DFT results

We ran Boltzmann equation in r²SCAN on In8SbAs7 [F-43m] (temperature: 300, grain: 2) (remark: without scattering by electrons) and found that its average lattice thermal conductivity at 300 K from the Boltzmann transport equation with r2SCAN is 16.34 W/m·K, its worst-direction phonon thermal conductivity kph at 300 K (Boltzmann transport, r2SCAN) is 16.34 W/m·K and its ratio of κL in the most conductive direction to that in the least conductive at 300 K (Boltzmann transport, r²SCAN) is 1.00.

We ran r²SCAN+U on Sr3FeTiO7 [Aea2] and found that its shear modulus is 85 GPa and its Young modulus is 213 GPa.